InGaZnO₄ in the amorphous phase, O atom (bonded to 3 In and 1 Zn; 2.98 Å from the defect) at interstitial H (charge -1; as H on metal; nearest metals In at 1.9 Å, In at 2.0 Å, Zn at 3.3 Å, Zn at 3.3 Å and Ga at 3.3 Å) by HSE06 on r2SCAN geometries (remark: such values missed their lab check; a learned potential made the glass; usually not the lowest form at this charge; the sign means little, as η is near 1) => quadrupole coupling C_Q of ¹⁷O 2.52 MHz
amorphous In-Ga-Zn oxide (In:Ga:Zn = 5:1:3), O atom (bonded to 4 In at 2.10 to 2.23 Å), defect-free, quenched sample 1 by LAK on r2SCAN geometries (remark: such values missed their lab check; a learned potential made the glass) => quadrupole coupling C_Q of ¹⁷O 2.38 MHz
amorphous mixed oxide of indium, gallium and zinc in the atomic proportions 2:1:2, O atom (bonded to 2 In and 2 Zn; 3.42 Å from the defect) at interstitial H (charge -1; as a hydroxyl; nearest metals Zn at 2.6 Å, In at 2.7 Å, In at 2.7 Å, Zn at 2.9 Å and In at 2.9 Å) by HSE06 on r2SCAN geometries (remark: such values missed their lab check; a learned potential made the glass; it may ionize in a larger cell; metals trap two of the electrons, and in HSE06 such forms are almost never as stable as charge +1) => quadrupole coupling C_Q of ¹⁷O 1.39 MHz
amorphous indium zinc oxide with an atomic In:Zn ratio of 1:5, O atom (bonded to 4 Zn; to 5 Zn without the defect; 2.54 Å from the defect) at an O vacancy holding one H (charge +1; as H on metal; the missing O was bonded to 4 Zn; nearest metals Zn at 2.0 Å, Zn at 2.1 Å, Zn at 2.2 Å, Zn at 2.6 Å and Zn at 3.6 Å) by LAK on r2SCAN geometries (remark: such values missed their lab check; a learned potential made the glass; includes a lasting rearrangement of the glass) => quadrupole coupling C_Q of ¹⁷O 5.57 MHz
amorphous mixed oxide of indium, gallium and zinc in the atomic proportions 2:2:1, O atom (bonded to 3 In and 1 Ga at 1.87 to 2.25 Å), quenched sample no. 1, free of defects by LAK on r2SCAN geometries (remark: such values missed their lab check; a learned potential made the glass) => quadrupole coupling C_Q of ¹⁷O -2.54 MHz
amorphous mixed oxide of indium, gallium and zinc in the atomic proportions 3:1:2, O atom (bonded to 3 In and 1 Zn at 2.07 to 2.28 Å), quenched sample no. 3, free of defects by r²SCAN (remark: such values missed their lab check; a learned potential made the glass) => quadrupole coupling C_Q of ¹⁷O 4.07 MHz, field-gradient asymmetry η 0.35
amorphous indium gallium oxide with an atomic In:Ga ratio of 1:2, O atom (bonded to 1 In and 2 Ga; 3.30 Å from the defect) at interstitial H (charge -1; as a hydroxyl; nearest metals Ga at 2.3 Å, Ga at 2.6 Å, Ga at 2.7 Å, In at 2.8 Å and Ga at 3.1 Å) by LAK on r2SCAN geometries (remark: such values missed their lab check; a learned potential made the glass; metals trap two of the electrons, and in HSE06 such forms are almost never as stable as charge +1; includes a lasting rearrangement of the glass) => quadrupole coupling C_Q of ¹⁷O 2.19 MHz
amorphous mixed oxide of indium, gallium and zinc in the atomic proportions 2:1:1, O atom (bonded to 2 In and 2 Zn; 3.80 Å from the defect) at an O vacancy (charge +2; the missing O was bonded to 2 Ga and 1 Zn; nearest metals Zn at 2.0 Å, Ga at 2.2 Å, Ga at 2.3 Å, Ga at 2.5 Å and Ga at 3.3 Å) by r²SCAN (remark: such values missed their lab check; a learned potential made the glass) => quadrupole coupling C_Q of ¹⁷O -0.86 MHz, field-gradient asymmetry η 0.68
amorphous mixed oxide of indium, gallium and zinc in the atomic proportions 1:1:2, O atom (bonded to 1 Ga and 2 Zn; 3.87 Å from the defect) at interstitial H (charge +1; as a hydroxyl; nearest metals Zn at 2.6 Å, In at 2.6 Å, In at 2.8 Å, Zn at 2.8 Å and Ga at 3.0 Å) by LAK on r2SCAN geometries (remark: such values missed their lab check; a learned potential made the glass) => quadrupole coupling C_Q of ¹⁷O 4.68 MHz
Ga₂O₃ in the amorphous phase, O atom (bonded to 3 Ga; 3.60 Å from the defect) at an O vacancy (charge +2; the missing O was bonded to 3 Ga; nearest metals Ga at 2.4 Å, Ga at 2.4 Å, Ga at 3.0 Å, Ga at 3.2 Å and Ga at 3.5 Å) by HSE06 on r2SCAN geometries (remark: such values missed their lab check; a learned potential made the glass; includes a lasting rearrangement of the glass) => quadrupole coupling C_Q of ¹⁷O 6.11 MHz
amorphous mixed oxide of indium, gallium and zinc in the atomic proportions 10:1:1, O atom (bonded to 3 In and 1 Ga; 2.92 Å from the defect) at an O vacancy holding one H (charge -1; as H on metal; the missing O was bonded to 4 In; nearest metals In at 1.7 Å, In at 1.9 Å, In at 2.2 Å, In at 3.1 Å and In at 3.7 Å) by HSE06 on r2SCAN geometries (remark: such values missed their lab check; a learned potential made the glass; it may ionize in a larger cell; metals trap two of the electrons, and in HSE06 such forms are almost never as stable as charge +1) => quadrupole coupling C_Q of ¹⁷O 2.89 MHz
amorphous mixed oxide of indium, gallium and zinc in the atomic proportions 1:1:4, O atom (bonded to 3 In and 1 Zn; 2.29 Å from the defect) at interstitial H (charge +1; as a hydroxyl; nearest metals Zn at 2.3 Å, Zn at 2.5 Å, Zn at 2.5 Å, In at 2.6 Å and Ga at 2.7 Å) by LAK on r2SCAN geometries (remark: such values missed their lab check; a learned potential made the glass) => quadrupole coupling C_Q of ¹⁷O -2.27 MHz
amorphous In-Ga-Zn oxide (In:Ga:Zn = 1:3:6), O atom (bonded to 1 In, 1 Ga and 1 Zn; 2.72 Å from the defect) at interstitial H (charge -1; as H on metal; nearest metals Ga at 1.7 Å, Zn at 1.8 Å, Ga at 2.2 Å, Ga at 2.6 Å and In at 3.5 Å) by r²SCAN (remark: such values missed their lab check; a learned potential made the glass; usually not the lowest form at this charge; the sign means little, as η is near 1) => quadrupole coupling C_Q of ¹⁷O 4.63 MHz, field-gradient asymmetry η 0.96
amorphous In-Ga-Zn oxide (In:Ga:Zn = 3:2:1), O atom (bonded to 2 In, 1 Ga and 1 Zn; 3.23 Å from the defect) at an O vacancy (charge +2; the missing O was bonded to 4 In; nearest metals In at 2.4 Å, In at 2.6 Å, In at 2.6 Å, In at 2.7 Å and Ga at 3.8 Å) by LAK on r2SCAN geometries (remark: such values missed their lab check; a learned potential made the glass) => quadrupole coupling C_Q of ¹⁷O 2.02 MHz
amorphous mixed oxide of indium, gallium and zinc in the atomic proportions 4:1:1, O atom (bonded to 2 In and 1 Ga at 1.86 to 2.14 Å), quenched sample no. 4, free of defects by r2SCAN with semicore states (remark: such values missed their lab check; a learned potential made the glass) => quadrupole coupling C_Q of ¹⁷O 5.41 MHz
amorphous indium zinc oxide with an atomic In:Zn ratio of 1:2, O atom (bonded to 1 In and 3 Zn at 1.90 to 2.15 Å), quenched sample no. 1, free of defects by HSE06 on r2SCAN geometries (remark: such values missed their lab check; a learned potential made the glass) => quadrupole coupling C_Q of ¹⁷O -2.77 MHz